DFT results

- C₃₂H₂₂F₁₀N₂O₆ [P1̄], missing F atom, site 2i at 0.4 0.01 0.69: r2SCAN+rVV10 with HSE06 band edges unpaired electron count at charge +1 0.00, unpaired electron count at charge 0 1, unpaired electron count at charge -1 0.00
- BaCl₂·H₂O [Pnma], missing Cl atom, site 4c at 0.4 0.25 0.38: r2SCAN with HSE06 band edges unpaired electron count at charge +1 0.00, unpaired electron count at charge 0 1, unpaired electron count at charge -1 0.00